Simulation summary

1. TaNbPt2SSe7 (space group Pm, No. 6): PBE+D3(BJ) average distance from Ta to its 8 nearest neighbors 2.709 Å, average distance from Nb to its 8 nearest neighbors 2.684 Å